We ran r²SCAN on the (100) surface of CrIr2Rh (Ama2) (8.5 Å film) and found that its surface energy σ is 2.41 J/m^2.
We ran SevenNet-l3i5 (machine-learned potential) on a cadmium dopant on a tin site (next to 4 Ag and 8 Cu) in Ag3Cu3Sn2 (P4mm, No. 99) (sublattice concentration 1/8) and found that its substitutional energy is -0.02 eV.
When a two-dimensional crystal of Ag2MoBr6 is calculated with LDA, the electron work function is 6.03 eV.
When a (11-20) film of LaTaSi3 (about 9 Å thick (on the ordered crystal's own axes), with Ga for the outermost Si) is calculated with r²SCAN, the mean density of states in a window of roughly ±0.2 eV centred on EF is 0.557 states/eV per atom.
When the (010) surface of NbTi5C6 (C2/m) (4.6 Å film) is calculated with r²SCAN, the surface energy σ is 3.89 J/m^2.
When LaInO (P4/nmm, No. 129) is calculated with r²SCAN, the mean density of states in a window of roughly ±0.4 eV centred on EF is 0.407 states/eV per atom.
When a neutral barium monovacancy in Ba2CaIn2Sb4 (C2/m, No. 12) (cell size N_atoms = 36) is calculated with LDA, the mean density of states in a window of roughly ±0.4 eV centred on EF is 0.212 states/eV per atom.
We ran r²SCAN on a neutral In-on-Hg antisite (11-fold site) in Ba3Hg10In (C2/m) (28-atom cell, from the pure elements) and found that its energy of formation is -0.05 eV.
We ran r2SCAN+rVV10 on a two-dimensional crystal of orthorhombic Sb2Se3 (Pnma, No. 62) (number of layers: 2) and found that its E_vac − E_CBM is 4.27 eV. In experiments on Sb2Se3 (Pnma), the electron affinity is 4.15 eV.
When a (110) film of La3RhAu (about 12 Å thick (on the ordered crystal's own axes), with Lu for the outermost La) is calculated with HSE12, the mean density of states in a window of roughly ±0.2 eV centred on EF is 0.739 states/eV per atom.
When La2Ir2RuNi (C2/m) is calculated with N12, the E_mix (ref. La2Ru3Ni and La2Ir3Ni, both R-3m) is 4.568 meV per atom.
We ran r²SCAN on La2NiZnO6 (R-3, No. 148) and found that its unit-cell parameter a is 5.511 angstrom, its lattice constant c is 13.15 angstrom, its theoretical density is 7.171 g/cm^3, its nearest-neighbor distance averaged over all atoms is 2.008 angstrom and its minimum interatomic distance is 1.882 angstrom.
We ran optB86b-vdW on Hf3TiCr2Si4 (Amm2, No. 38) (remark: doubtful: it includes the strain energy of another functional's geometry) and found that its enthalpy of formation is -0.61 eV/atom.
When SrPdSi3 (Fmm2, No. 42) is calculated with HSE06, the mean density of states in a window of roughly ±0.4 eV centred on EF is 0.257 states/eV per atom.
We ran LDA on a silicon dopant on an aluminum site (site 3 of 4) in Ca3YAl8 (P3m1, No. 156) (sublattice concentration 1/24) and found that its mean density of states in a window of roughly ±0.4 eV centred on EF is 0.524 states/eV per atom.
We ran PET-OMat-S (machine-learned potential) on a neutral Pd-on-Sn antisite (6-fold site) in PdAu3In3Sn3 (P3m1) (30-atom cell, from the pure elements) and found that its energy of formation is 0.31 eV.